Q: What does PBEsol give for LaGe3 [Pm-3m]?
A: The mean density of states in a window of roughly ±0.2 eV centred on E_F is 0.584 states/eV per atom, the shear modulus (VRH average) is 45.99 GPa, the aggregate Young's modulus Y (VRH) is 115.3 GPa, the elastic tensor component C11 is 125.9 GPa, the elastic tensor component C12 is 54.19 GPa and the elastic tensor component C44 is 54.31 GPa.

Task: estimate the PBE+D3(BJ) result for MoReSTe3 [P3m1, No. 156] (at p = 2 GPa).
Answer: cell volume per atom 21 A^3/atom

Q: What does PBE+U give for KFeCrF6 [Imma, No. 74]?
A: The largest local magnetic moment (spin contribution) is 3.780 Bohr magnetons.

Task: estimate the GFN1-xTB (tight binding) result for ordered Ge0.5Si0.5C [P-6m2, No. 187] (ordered, space group P-6m2, 50% unlike pairs) (remark: doubtful: it relaxed to a cell whose proportions differ from the given one's by over 8%).
Answer: cell volume per atom 18 A^3/atom

Q: What does HSE06+D3(BJ) give for ordered Cs0.5K0.5Br [P-3m1, No. 164]?
A: The calculated energy band gap is 5.6 eV.

Q: What does SevenNet-l3i5 (machine-learned potential) give for LiNbO2 [P-3m1]?
A: The ΔE relative to the P63/mmc configuration is 453.2 meV/atom.

Q: What does PET-OMat-S+D3(BJ) (machine-learned potential) give for GaSbSTe2 [R3m] (remark: without LO-TO splitting)?
A: The highest Γ-point phonon frequency is 224 cm-1.

Q: What does HSE06@PBE give for SrPSe3 [P2_1/c, No. 14] (+1.5% biaxial (001) strain at constant perpendicular cell length)?
A: The calculated direct band gap is 3.050 eV.